Simulation summary

Formula & Symmetry & Method & Remark & Near-Fermi-level density of states (DOS, window half-width ≈ 0.2 eV) [states/eV per atom] \\
\hline
PdPb4 & Ccce & LDA & doubtful & 0.390 \\